DFT results

[r2SCAN ΔSCF on r2SCAN+rVV10 geometries] bare cubic TaN(100), distorted, surface Ta atom (bonded to 5 N, and to O of the adsorbate; 0.7 Å below the adsorbate-free surface's top heavy atom; one of 2 alike) beside intact adsorbed Mo(CO)6, coverage 0.65 per nm² (remark: its lab check passed, but had no case like this; the thin slab distorts; the surface is metastable, as it has a lower form; the slab is probably too thin, so it may be 0.4 eV off; its calibration, in a metal, may not carry over): Fermi-referenced Ta 4f7/2 XPS binding energy calibrated to a single measured peak = 24.11 eV